Compound	Space group	System	Theory	Remark	Result
Au3Ag2In	P-6m2	(11-20)-oriented surface, 4.4 Å film	HSE12s	doubtful	work function 4.74 eV
Zr2Rh2Ag	P4/mbm	-	PBEsol	-	shear modulus (Hill average) 53.31 GPa; Young's modulus (Hill average) 143.8 GPa; elastic constant C11 213.8 GPa; elastic constant C12 137.0 GPa; elastic constant C13 125.9 GPa; elastic constant C33 227.2 GPa
ordered Mg0.25Zn0.75Se0.75Te0.25	P3m1	-	PET-OMAD-S (machine-learned potential)	-	formation energy -0.72 eV/atom
TaGeSb	P4/nmm	-	HISS+SOC	-	computed band gap 0.00 eV